We ran GGA-PBEsol on CaZn2Sn2 [I4/mmm] and found that its lowest optical phonon frequency at Γ (imaginary shown as negative) is 47.32 cm⁻¹.
When a neutral Sn vacancy (next to 3 Ge and 1 Sn) in Sn2GeSi [P-6m2] (32-atom cell) is calculated with HSE06 hybrid DFT, the density of states N(E) averaged over approximately EF ± 0.4 eV is 0.126 states/eV per atom.
We ran HISS on the Bi₂UO₆(112̄0) surface [#164] (3.9 Å slab) and found that its calculated Eg is 4.56 eV.
We ran GGA-PBEsol on Cs₂IBr₃F₂ [#107] and found that its formation energy from the elements is -1.52 eV/atom.